{"compound": "Si2N2O on a Si(001) substrate", "system": "Si dangling bond (backed by three Si, a centre of the Pb family) with N in place of the Si near the interface, depth in Si = 0.9 Å, relative to interface 1", "method": "r²SCAN", "remark": "one site in one model; not checked against measurements", "passivation reaction energy (negative if exothermic) exchanging atoms with N2 molecules and Si (Fermi level at mid-gap of Si) [eV]": 0.43}